First-principles data

Se (space group P3121) by r2SCAN+D3 -> energy of formation 0.2 eV per atom [measured: Se (amorphous): formation enthalpy 5 kJ/mol (relative to trigonal Se)]
cubic Hf1 Mg2 Se4 (space group Fd-3m, No. 227) by r2SCAN+rVV10 -> energy of formation -1.4 eV per atom
Ba2P2S6 (space group P21/c) by r2SCAN+rVV10 -> energy of formation -1.4 eV per atom
triclinic Be2 Mg3 N10 Si5 (space group P1, No. 1) by DFT-r2SCAN -> energy of formation -1.3 eV per atom